Calculated properties

At the DFT (r2SCAN) level, Fe3Co3Ni(110) surface (No. 107) (5.2 Å thick film) shows a near-Fermi-level density of states (DOS, window half-width ≈ 0.2 eV) of 0.804 states/eV per atom, a spin polarisation in the vicinity of the Fermi level of -65.01 % and a largest atomic spin magnetic moment of 3.201 Bohr magnetons.